First-principles data

Within DFT-PBE, Ta4OsC3 (P6_3/mmc) is found to have a net magnetic moment of 0.00 μB/atom.
Within DFT-r2SCAN, LaMoO4Br (P-1) is found to have a net magnetic moment of 0.00 μB/atom.
Ca5In2Te3Cl10 (R-3m) was studied in r2SCAN+rVV10, where its net magnetic moment equals 0.00 μB/atom.
Tl2FePdCl6 (I4/mmm) was studied in r2SCAN+U+rVV10, where its net magnetic moment equals 0.00 μB/atom.
CsCo2S2 (I4/mmm) was studied in DFT-PBE, where its net magnetic moment equals 0.36 μB/atom.
Within DFT-PBE, Li7CuGa2 (Imma) is found to have a net magnetic moment of 0.00 μB/atom.
TaNI (Pmmn) was studied in r2SCAN+rVV10, where its net magnetic moment equals 0.00 μB/atom.
Al3BC (P6_3/mmc) was studied in DFT-r2SCAN, where its net magnetic moment equals 0.00 μB/atom.
Hg2WS2 (P3m1) was studied in r2SCAN+rVV10, where its net magnetic moment equals 0.00 μB/atom.
Within r2SCAN+D4, chalcopyrite LiGaTe2 is found to have a net magnetic moment of 0.00 μB/atom.
Within DFT-r2SCAN, FePd2Au (I4/mmm) is found to have a net magnetic moment of 0.99 μB/atom.
ScW2Re2B5 (Cmcm) was studied in DFT-r2SCAN, where its net magnetic moment equals 0.00 μB/atom.
Within r2SCAN+rVV10, RbCoSn3 (P6_3/mmc) (remark: the magnetic order is undecided) is found to have a net magnetic moment of 0.00 μB/atom.
K2PdBr3F (Amm2) was studied in r2SCAN+rVV10, where its net magnetic moment equals 0.00 μB/atom.
CaIr2Ge2 (I4/mmm) was studied in DFT-r2SCAN, where its net magnetic moment equals 0.00 μB/atom.
Within DFT-r2SCAN, LiLaSnP2 (Cmc2_1) is found to have a net magnetic moment of 0.00 μB/atom.
BiBeCl5 (C2/m) was studied in r2SCAN+rVV10, where its net magnetic moment equals 0.00 μB/atom.
Within r2SCAN+rVV10, NaH3F4 (P6_322) is found to have a net magnetic moment of 0.00 μB/atom.
CrV2O4 (P4_122) was studied in r2SCAN+U, where its net magnetic moment equals 0.00 μB/atom.
Within DFT-PBE, ZnCrO4 (Cmcm) is found to have a net magnetic moment of 0.00 μB/atom.
Within DFT-PBE, ZrNiB2 (Pnma) is found to have a net magnetic moment of 0.00 μB/atom.
H3AsO4 (P2_1) was studied in DFT-r2SCAN, where its net magnetic moment equals 0.00 μB/atom.
Within DFT-r2SCAN, KOs(PO4)2 (C2/m) is found to have a net magnetic moment of 0.00 μB/atom.
GdCdAl3 (I4mm) was studied in DFT-r2SCAN, where its net magnetic moment equals 0.00 μB/atom.